{"formula": "ScAg5", "sg": "C2/m", "case": "+1% biaxial strain in the (010) plane", "xc": "HSEsol", "theoretical VBM–CBM gap [eV]": 0.00}
{"formula": "Fe3SiO", "sg": "Cmcm", "xc": "HISS", "theoretical VBM–CBM gap [eV]": 0.00}
{"formula": "C6H18N8O6Te2", "sg": "P-1", "xc": "OFR2", "theoretical VBM–CBM gap [eV]": 2.25}
{"formula": "Zr2GaB", "sg": "R-3m", "case": "-0.5% biaxial strain in the (11-20) plane", "xc": "DFT (r2SCAN)", "theoretical VBM–CBM gap [eV]": 0.00}
{"formula": "CS14", "sg": "R-3m", "xc": "rVV10", "theoretical VBM–CBM gap [eV]": 2.03}
{"formula": "Zr3Ti3Sn2Pb", "sg": "P-62m", "xc": "hybrid DFT (HSE06)", "theoretical VBM–CBM gap [eV]": 0.00}
{"formula": "Sn4Pb4SeSTe6", "sg": "P-1", "xc": "HSE12s", "theoretical VBM–CBM gap [eV]": 0.48}
{"formula": "C48H26N20", "sg": "P-1", "case": "at 3 GPa", "xc": "MS-PBEl", "remark": "doubtful: the gap is so narrow that the bands may be crossed or inverted", "theoretical VBM–CBM gap [eV]": 0.07}